Compound	System	Method	Remark	Result
Si0.5Ge0.5(100) 2×1 with a single H bonded to each dimer atom	etch step (*Ge)(*GeH)(*Si)SiH + Cl2(g) → (*Ge)(*Si)SiHCl + *GeHCl (Cl2 breaking the Si-Ge dimer bond), 1.22 nm² cell, Si site starting with bonds of 1.49 Å to H, 2.36 Å to another Si, and 2.40 and 2.45 Å to Ge	transition-state theory on HSE06-D3(BJ)//r2SCAN+rVV10 with a ωB97M-V cluster correction	r2SCAN+rVV10 missed its lab check on barriers; a lower path may exist; one random arrangement of the alloy	log10 of the rate of crossing the barrier in s⁻¹ (from the gas at 1 Torr, per free site, 25 °C) -8.2; log10 of the rate of crossing the barrier in s⁻¹ (from the gas at 1 Torr, per free site, 250 °C) -3.4; log10 of the rate of crossing the barrier in s⁻¹ (from the gas at 1 Torr, per free site, 600 °C) -0.7; log10 of the rate constant of crossing the barrier in s⁻¹ (from the adsorbed state, 25 °C) -0.5; log10 of the rate constant of crossing the barrier in s⁻¹ (from the adsorbed state, 250 °C) 5.1
(111) surface of silicon with one H atop every top-layer Si atom	etch step Cl2(g) → Cl (on a further Si) + Cl (on a further Si), with the surface's Si-Si and Si-Si parted (the first reaction of Cl2 near the Si-Si back bond of (*Si)SiCl3; once the site has reacted with 2 HCl), cell area 1.15 nm²	transition-state theory on rev-vdW-DF2//r2SCAN+rVV10	r2SCAN+rVV10 missed its lab check on barriers; another bond may react more easily	log10 of the rate of crossing the barrier in s⁻¹ (from the gas at 1 Torr, per free site, 25 °C) -3.0; log10 of the rate of crossing the barrier in s⁻¹ (from the gas at 1 Torr, per free site, 250 °C) -0.3; log10 of the rate of crossing the barrier in s⁻¹ (from the gas at 1 Torr, per free site, 600 °C) 1.3; log10 of the rate constant of crossing the barrier in s⁻¹ (from the adsorbed state, 25 °C) 2.8; log10 of the rate constant of crossing the barrier in s⁻¹ (from the adsorbed state, 250 °C) 6.9; log10 of the rate constant of crossing the barrier in s⁻¹ (from the adsorbed state, 600 °C) 9.1
clean amorphous HfO2 surface	ligand transfer O* + SO2Cl2 → O-SO2Cl* + Cl*, which hands Cl to a top Hf atom (originally bonded to 5 O), cell area 1.19 nm²	transition-state theory on RPBE//r2SCAN+rVV10	not checked against measurements; one patch of a glass that a learned potential made; this method's largest rise lies between other states	log10 of the rate of crossing the barrier in s⁻¹ (from the gas at 1 Torr, per free site, 150 °C) -7.2; log10 of the rate of crossing the barrier in s⁻¹ (from the gas at 1 Torr, per free site, 250 °C) -5.8; log10 of the rate of crossing the barrier in s⁻¹ (from the gas at 1 Torr, per free site, 350 °C) -4.8
α-cristobalite SiO2(101) slab terminated by 4.9 single Si–OH groups per nm² of surface	etch step (*O)SiF3 + SF4(g) → *OSF3 + SiF4(g) (SF4 breaking the last Si-O back bond; once the site has reacted with 2 HF), in-plane cell area of 1.63 nm²	transition-state theory on r2SCAN+rVV10	this method missed its lab check on barriers	log10 of the rate of crossing the barrier in s⁻¹ (from the gas at 1 Torr, per free site, 25 °C) -8.2; log10 of the rate of crossing the barrier in s⁻¹ (from the gas at 1 Torr, per free site, 250 °C) -5.3; log10 of the rate of crossing the barrier in s⁻¹ (from the gas at 1 Torr, per free site, 600 °C) -3.5; log10 of the rate constant of crossing the barrier in s⁻¹ (from the adsorbed state, 25 °C) -5.1; log10 of the rate constant of crossing the barrier in s⁻¹ (from the adsorbed state, 250 °C) 1.3; log10 of the rate constant of crossing the barrier in s⁻¹ (from the adsorbed state, 600 °C) 4.8
H-covered 4H-SiC(000-1) with bilayer steps, apart from the reacting sites	reaction NH3(g) → NH2* + H* (dissociative adsorption; NH2 goes to the Si atom and H to the C atom) at an atom of a step's edge and a top atom bonded to it (bare Si and bare C), surface supercell of 2.62 nm²	transition-state theory on rev-vdW-DF2//r2SCAN+rVV10	r2SCAN+rVV10 missed its lab check on barriers	log10 of the rate of crossing the barrier in s⁻¹ (from the gas at 1 Torr, per free site, 1350 °C) 4.6; log10 of the rate of crossing the barrier in s⁻¹ (from the gas at 1 Torr, per free site, 1600 °C) 4.4; log10 of the rate constant of crossing the barrier in s⁻¹ (from the adsorbed state, 1100 °C) 11.5; log10 of the rate constant of crossing the barrier in s⁻¹ (from the adsorbed state, 1350 °C) 11.7; log10 of the rate constant of crossing the barrier in s⁻¹ (from the adsorbed state, 1600 °C) 11.9
β-Si3N4(0001) slab capped with 6.0 NH2/nm² and 6.0 NH/nm²	etch step (*N)2(*NH)SiH + HF(g) → (*N)2SiHF···*NH2 (HF adding across the Si-N back bond (to *NH)), in-plane cell area of 1.50 nm²	transition-state theory on HSE06-D3(BJ)//r2SCAN+rVV10 with a CCSD(T) cluster correction	r2SCAN+rVV10 missed its lab check on barriers; a higher saddle may lie on the way	log10 of the rate of crossing the barrier in s⁻¹ (from the gas at 1 Torr, per free site, 250 °C) -4.4; log10 of the rate of crossing the barrier in s⁻¹ (from the gas at 1 Torr, per free site, 600 °C) -1.6; log10 of the rate constant of crossing the barrier in s⁻¹ (from the adsorbed state, 25 °C) -10.8; log10 of the rate constant of crossing the barrier in s⁻¹ (from the adsorbed state, 250 °C) -0.9; log10 of the rate constant of crossing the barrier in s⁻¹ (from the adsorbed state, 600 °C) 4.4
hydrogen-passivated germanium (111) surface	reaction Si3H8(g) + H* → SiH3* + Si2H6(g) (exchange with a surface group; the two bonds swap partners) at a surface Ge atom, surface supercell of 1.25 nm²	transition-state theory on ωB97M-V//r2SCAN+rVV10	not checked against measurements	log10 of the rate of crossing the barrier in s⁻¹ (from the gas at 1 Torr, per free site, 300 °C) -16.9; log10 of the rate of crossing the barrier in s⁻¹ (from the gas at 1 Torr, per free site, 400 °C) -14.1; log10 of the rate of crossing the barrier in s⁻¹ (from the gas at 1 Torr, per free site, 500 °C) -12.0; log10 of the rate constant of crossing the barrier in s⁻¹ (from the adsorbed state, 300 °C) -8.6; log10 of the rate constant of crossing the barrier in s⁻¹ (from the adsorbed state, 400 °C) -5.5; log10 of the rate constant of crossing the barrier in s⁻¹ (from the adsorbed state, 500 °C) -3.1
amorphous InGaZnO4 with 6.9 OH groups per square nanometer	reaction O-Sn(iPr)(NMe2)2* + H2O → O-Sn(iPr)(NMe2)(OH)* + HNMe2 (co-reactant's ligand exchange; following O-H* + Sn(iPr)(NMe2)3 → O-Sn(iPr)(NMe2)2* + HNMe2; the grafted Sn is bonded to two O of the surface), surface supercell of 1.16 nm²	transition-state theory on r2SCAN+rVV10	this method missed its lab check on barriers; one patch of a glass that a learned potential made	log10 of the rate of crossing the barrier in s⁻¹ (from the gas at 1 Torr, per free site, 100 °C) 4.5; log10 of the rate of crossing the barrier in s⁻¹ (from the gas at 1 Torr, per free site, 200 °C) 4.0; log10 of the rate of crossing the barrier in s⁻¹ (from the gas at 1 Torr, per free site, 300 °C) 3.7; log10 of the rate of crossing the barrier in s⁻¹ (from the gas at 1 Torr, per free site, 400 °C) 3.5; log10 of the rate constant of crossing the barrier in s⁻¹ (from the adsorbed state, 100 °C) 4.8; log10 of the rate constant of crossing the barrier in s⁻¹ (from the adsorbed state, 200 °C) 6.5
Si0.25Ge0.75(001)-(2×1) with H background coverage around the reaction site, fully strained to Si (−3.0%)	reaction Si2H6(g) → SiH3* + SiH3* (dissociative adsorption) at the two atoms of one dimer (bare Si and bare Si), surface supercell of 2.36 nm²	transition-state theory on RPBE//r2SCAN+rVV10	r2SCAN+rVV10 missed its lab check on barriers; one random arrangement of the alloy	log10 of the rate of crossing the barrier in s⁻¹ (from the gas at 1 Torr, per free site, 300 °C) -6.6; log10 of the rate of crossing the barrier in s⁻¹ (from the gas at 1 Torr, per free site, 400 °C) -5.3; log10 of the rate of crossing the barrier in s⁻¹ (from the gas at 1 Torr, per free site, 500 °C) -4.4
(0001) surface of AlN with 3/4 of the first-layer aluminum atoms bonded to OH and 1/4 to H2O	etch step *Al + *OH + HBr(g) → *Al-Br + H2O(g) (HBr turning OH into H2O), in-plane cell area of 1.00 nm²	transition-state theory on r2SCAN+rVV10	not checked against measurements; a higher saddle may lie on the way; other bonds change too; the polar slab has an unscreened field; the products lie above the transition state; the saddle covers only a later part of the step; the saddle may be that of another motion; the surface is metastable, as it has a lower form	log10 of the rate of crossing the barrier in s⁻¹ (from the gas at 1 Torr, per free site, 600 °C) 3.4; log10 of the rate constant of crossing the barrier in s⁻¹ (from the start of the path, 25 °C) 5.7; log10 of the rate constant of crossing the barrier in s⁻¹ (from the start of the path, 250 °C) 8.4; log10 of the rate constant of crossing the barrier in s⁻¹ (from the start of the path, 600 °C) 9.9
YF3 (010) surface	ligand transfer F* + Hhfac → hfac* + HF, which hands hfac to a top Y atom (originally bonded to 8 F), cell area 1.66 nm²	transition-state theory on r2SCAN+rVV10	this method missed its lab check on barriers; the products lie above the transition state	log10 of the rate of crossing the barrier in s⁻¹ (from the gas at 1 Torr, per free site, 350 °C) 4.1; log10 of the rate constant of crossing the barrier in s⁻¹ (from the adsorbed state, 150 °C) 5.5; log10 of the rate constant of crossing the barrier in s⁻¹ (from the adsorbed state, 250 °C) 7.0; log10 of the rate constant of crossing the barrier in s⁻¹ (from the adsorbed state, 350 °C) 8.0